Simulation summary

## unsupported 5-cation-layer ZrO2 (101) slab cleaved from the tetragonal P42/nmc phase, NH3 adsorbed on both surfaces at 1 per 45 Å² each, indexed to lattice parameters 3.6, 3.6 and 5.2 Å
one-shot HSE06 on r2SCAN+rVV10 orbitals and geometries results
remark: this method missed its lab check; sensitive to the arrangement of H; the k-mesh can miss a band edge
ionisation potential from the bulk valence band maximum averaged over the two faces: 6.86 eV

## a free-standing (010) film of 7 cation layers cut from monoclinic (P21/c) HfO2, bare
r2SCAN+rVV10 results
remark: the same calculation in HSE06 missed its lab check; the k-mesh can miss a band edge
ionisation potential from the bulk valence band maximum averaged over the two faces: 8.27 eV

## vacuum-separated Hf0.5Zr0.5O2 (001) slab containing 6 cation planes and constructed from the non-centrosymmetric orthorhombic structure (space group Pca2_1), after uptake of 1 HF on each of the two surfaces of a 26 Å² cell, polar axis [001], Hf and Zr occupying alternate planes, face polarity assigned from the original cut
HSE06 on r2SCAN+rVV10 geometries results
remark: not checked against measurements; the film left that phase as it relaxed, and what it became depends on the search; sensitive to the arrangement of H; the k-mesh can miss a band edge
IP of the P+ surface: 8.97 eV
ionization energy of the negative polar surface: 8.98 eV
E_vac − E_CBM at the positive polar face: 3.54 eV
EA (negative polar face): 3.54 eV
calculated band gap (counting any surface states): 5.44 eV